Simulation summary

crystal  space group  case  functional  remark  approximate relative contribution of copper to the PDOS at E_F [%]  approximate relative contribution of aluminum to the PDOS at E_F [%]  approximate relative contribution of sulfur to the PDOS at E_F [%]
CuAl₂  No. 140  random distribution of S on the Al sublattice, 11.9 per 100 lattice sites, or 18% of the Al sites  r²SCAN on PBEsol geometries  the lattice partly rebuilt itself on relaxing  54  35  12